First-principles data

## gaseous VCl3(NEt2)⁺, singlet, cation of: trichloro(diethylamido)vanadium
B2GP-PLYP-D3(BJ)//ωB97X-D3(BJ) results
remark: the ion is at best metastable
E(triplet) − E(singlet): 1.52 eV